HSE run on Ba4Zr3TiO12 (space group I4mm), (110) surface, ending in half a plane of O over Ba2Zr2O2, from the bulk band edges finished: conduction band minimum below the vacuum level = 2.81 eV